Calculated properties

Compound & Case & Theory & Shortest Nb–Se bond length, q = -1 [Å] & Displacement of Nb from the lattice site in charge state -1 [Å] \\
\hline
alpha-GeSe & Nb$_\text{Ge}$ & HSE06 & 2.61 & 0.84 \\